Calculations on YTiZr2 (space group P3m1) (under biaxial strain of -1.5% in the (0001) plane) with PBE yield an electronic DOS in a window of about ±0.4 eV centered on the Fermi energy of 1.293 states/eV per atom, an E_strain of 4.319 meV/atom and a mean in-plane normal stress in the tension-positive convention of -2.028 GPa.

Calculations on NbTi3O8 (space group P2/m) (under biaxial strain of +1% in the (010) plane) with PBE (remark: doubtful) yield an electronic DOS in a window of about ±0.4 eV centered on the Fermi energy of 0.334 states/eV per atom.

Calculations on In3Na5O4 (space group Cmmm) with r2SCAN yield an electronic DOS in a window of about ±0.4 eV centered on the Fermi energy of 0.259 states/eV per atom.

With rev-vdW-DF2, we obtain for ordered GeS0.25Se1.75 (space group P3m1) an electronic DOS in a window of about ±0.4 eV centered on the Fermi energy of 0.308 states/eV per atom.